Calculated properties

Task: estimate the DFT-LDA result for an atomically thin sheet of thallium iodide (TlI) (strained +0.5% along both in-plane axes).
Answer: hole effective mass (harmonic mean over directions) 0.258 m_0, total energy per atom referenced to zero strain 0.331 meV per atom and avg. in-plane σ_2D (tension > 0) 0.185 N/m

Q: What does Stillinger-Weber (force field) give for ordered Cd0.75Zn0.25Se (Cm) ((010) plane strained biaxially by -2%)?
A: The mean atomic volume is 25.7 Å³/atom.

Q: What does r2SCAN meta-GGA give for actinium chloride (AcCl3) (P63/m) (in the AcBr3 lattice)?
A: The mean nearest-neighbour (NN) spacing is 3.119 Å and the mean Cl-site bond distance (CN = 3) is 3.138 Å.

Q: What does rev-vdW-DF2 give for Bi2O2S (R3m)?
A: The mean atomic volume is 19.3 Å³/atom.

Task: estimate the SevenNet-l3i5 (machine-learned potential) result for ScY2AlO6 (R3).
Answer: mean atomic volume 12.5 Å³/atom

Q: What does DFT (PBE) give for ScLiF4 (R-3m)?
A: The mean atomic volume is 11.5 Å³/atom.

Q: What does DFT-LDA give for CaSrSn2O6 (Fm-3m) (remark: doubtful: it includes the strain energy of another functional's geometry)?
A: The total energy with respect to the P4/mmm structure is 1.35 meV per atom.

Task: estimate the HSE06@PBE result for an atomically thin sheet of ordered AlSe0.5S0.5 (strained +1% along both in-plane axes) (remark: doubtful).
Answer: electron affinity χ 3.66 eV

Task: estimate the WC result for W3Ag (P2/m) (at 5 GPa).
Answer: electronic DOS in a window of about ±0.2 eV centered on the Fermi energy 0.647 states/eV per atom

Task: estimate the r2SCAN meta-GGA result for Hf4Pt3NiGe4 (R3m) (on the lattice of Ti4Pt3NiGe4).
Answer: mean nearest-neighbour (NN) spacing 2.509 Å and average Hf-site bond length (first coordination sphere) 2.634 Å

Q: What does DFT (PBE) give for ZrVFe (Amm2)?
A: The computed E_CBM − E_VBM over the mesh k-points only (may exceed the true E_g, taken as 0 if below 0.1 eV) is 0.00 eV.

Task: estimate the DFT (PBE) result for ScGa2AlN4 (Pm) (-1% uniaxial strain along [010]).
Answer: mean atomic volume 12.1 Å³/atom